crystal & space group & system & functional & calculated band gap [eV] \\
\hline
Sn$_{5}$SSe$_{4}$ & #139 & (100) slab, 8.4 Å film & HSE06 & 1.25 \\
InAgPtSc & #216 & (110) slab, 11.6 Å film & HSE06 & 0.00 \\
PtPdFe$_{4}$B$_{4}$ & #83 & - & HSE06 & 0.00 \\
In$_{2}$Ti$_{2}$N & #166 & (11-20) slab, 7.8 Å film & HSE06 & 0.00 \\
Pt$_{3}$Ti$_{2}$Se$_{10}$ & #12 & - & HSE12 & 0.75 \\
In$_{4}$Ag$_{5}$ & #2 & (010) slab, 9.1 Å film & r2SCAN & 0.00 \\
AlCuLu & #189 & (10-10) slab, 6.0 Å film & HSE06 & 0.00 \\
NiCa$_{2}$C$_{2}$ & #164 & - & PBEsol+DMFT & 0.00 \\